Computed values

r2SCAN+rVV10 shifted to the HSE06 gap run on AcK3Te6U2 (C2/m) finished: calculated onset above band gap = 0.35 eV, onset of direct absorption at 10 per μm = 1.67 eV, direct absorption at 589 nm = 4.0 per μm, efficiency of an ideal solar cell 0.5 μm thick by direct absorption = 20.3 %
r2SCAN+rVV10 shifted to the HSE06 gap run on K4ScSe8Tm3 (R-3m) (remark: 4f levels left out) finished: calculated onset above band gap = 0.43 eV, onset of direct absorption at 10 per μm = 3.55 eV, direct absorption at 589 nm = 0.00 per μm, efficiency of an ideal solar cell 0.5 μm thick by direct absorption = 4.8 %